Calculated properties

compound & space group & case & method & average DOS within approximately ±0.4 eV of the Fermi level [states/eV per atom] \\
\hline
CaCu$_{4}$Si$_{3}$ (calcium copper silicide) & P4/mmm, tetragonal & Pb atom occupying a Si lattice site (Pb$_{\mathrm{Si}}$) (5-fold site), 1 in 12 & HSE06 & 0.272 \\